DFT results

| compound | space group | functional | remark | result |
|---|---|---|---|---|
| orthorhombic Ba₂ZnS₃ (barium zinc sulfide) | Pnma, no. 62 | DFT (r2SCAN) | - | formation energy ΔEcp relative to the most competing phases -13 meV per atom |
| monoclinic Rh₃Bi₂S₂ (rhodium bismuth sulfide) | C2/m, no. 12 | r2SCAN+rVV10 | with spin-orbit coupling | formation energy ΔEcp relative to the most competing phases 33 meV per atom |
| hexagonal CsTlO₂ (cesium thallium oxide) | P6₃/mmc, no. 194 | DFT (r2SCAN) | with spin-orbit coupling | formation energy ΔEcp relative to the most competing phases 32 meV per atom |
| stannite-type CdCu₂SnTe₄ | - | hybrid DFT (HSE06) | - | formation energy ΔEcp relative to the most competing phases -8 meV per atom |
| tetragonal SrLa₄Pt₄ intermetallic | I4/m, no. 87 | DFT (r2SCAN) | with spin-orbit coupling | formation energy ΔEcp relative to the most competing phases 44 meV per atom |
| orthorhombic TaNb₂W₂ intermetallic | Cmcm, no. 63 | r2SCAN+rVV10 | with spin-orbit coupling | formation energy ΔEcp relative to the most competing phases 31 meV per atom |
| RhAsPo | P213 | r2SCAN+rVV10 | with spin-orbit coupling | formation energy ΔEcp relative to the most competing phases 59 meV per atom |
| tetragonal Ga₂BiP (gallium bismuth phosphide) | I-42d, no. 122 | DFT (r2SCAN) | with spin-orbit coupling | formation energy ΔEcp relative to the most competing phases 68 meV per atom |
| tetragonal CaZnBi₂ intermetallic | P4/nmm, no. 129 | r2SCAN+rVV10 | with spin-orbit coupling | formation energy ΔEcp relative to the most competing phases 52 meV per atom |
| L1₂-ordered AgPt₃ | - | r2SCAN+rVV10 | with spin-orbit coupling | formation energy ΔEcp relative to the most competing phases 59 meV per atom |
| triclinic O₄₈OsPb₁₆Ti₃Zr₁₂ | P1, no. 1 | DFT (r2SCAN) | with spin-orbit coupling | formation energy ΔEcp relative to the most competing phases 53 meV per atom |
| ZnTe | F-43m | r2SCAN+rVV10 | - | formation energy ΔEcp relative to the most competing phases -365 meV per atom |
| Ca5MnO6 | C2/m | r2SCAN+U | - | formation energy ΔEcp relative to the most competing phases 15 meV per atom |
| LiRh2Bi | Fm-3m | DFT (r2SCAN) | with spin-orbit coupling | formation energy ΔEcp relative to the most competing phases 42 meV per atom |
| rhombohedral Bi₇Cd₁₆GaO₄₈Sb₈ | R3, no. 146 | r2SCANh | with spin-orbit coupling | formation energy ΔEcp relative to the most competing phases 57 meV per atom |
| tetragonal AgAlGeSe₄ | I-4, no. 82 | r2SCAN+rVV10 | - | formation energy ΔEcp relative to the most competing phases 41 meV per atom; cohesive energy Ec 3.61 eV atom⁻¹ |